formula & system & method & remark & result \\
\hline
water-induced In–O bond scission in aqueous InCl$_2$(H$_2$O)-OIn(OH)$_2$(H$_2$O) (a molecular model of In$_2$O$_3$) & hydrolysis pathway, in pure water, 3 extra water molecules treated explicitly & r2SCAN-D4/SMD//B3LYP-D4 & this method missed its lab check; the change with temperature is unreliable; the metal has fewer neighbors than in many solids, so may react far more easily than its film; the metal may hold too few waters; ωB97M-V's barriers on metals are below measured ones; forms with a further bridge, which can be much lower, were left out & log₁₀(k$_{TST}$/s⁻¹) per bond (pure H₂O, 80 °C) 7.6; log₁₀(k$_{TST}$/s⁻¹) per bond (pure H₂O, 160 °C) 8.7 \\
water-induced Si–O bond scission in aqueous Si(OH)$_2$F-OSi(OH)$_3$ (a molecular model of SiO$_2$) & microsolvated by 4 additional waters, in pure water, associative channel & PBE0-D3(BJ)/SMD//B3LYP-D4 & this method missed its lab check; the change with temperature is unreliable & log₁₀(k$_{TST}$/s⁻¹) per bond (pure H₂O, 80 °C) 3.5; log₁₀(k$_{TST}$/s⁻¹) per bond (pure H₂O, 160 °C) 3.2 \\
cleavage of the Mo–O bond by HF in water for the MoO$_2$(OH)-OMoO$_2$OH cluster model of MoO$_3$ & no added explicit waters, c(etchant) = 1 mol dm⁻³, path starting with coordination of the new group to the metal & ωB97M-V/C-PCM//B3LYP-D4 & this method missed its lab check; the change with temperature is unreliable; the metal has fewer neighbors than in many solids, so may react far more easily than its film; the metal may hold too few waters; ωB97M-V's barriers on metals are below measured ones; forms with a further bridge, which can be much lower, were left out & per-bond log10 TST rate (rate in s⁻¹) for 1 M etchant at T = 80 °C 5.6 \\
scission of the Si-O bond of Si(OH)$_3$-OSi(CH$_3$)$_3$ by water in aqueous medium, with Si(OH)$_3$-OSi(CH$_3$)$_3$ a cluster model of a silylated oxide or low-k film & microsolvated by 3 additional waters, in pure water, associative channel & ωB97M-V/C-PCM//B3LYP-D4 & this method missed its lab check; the change with temperature is unreliable & log₁₀(k$_{TST}$/s⁻¹) per bond (pure H₂O, 80 °C) -4.7; log₁₀(k$_{TST}$/s⁻¹) per bond (pure H₂O, 160 °C) -3.4 \\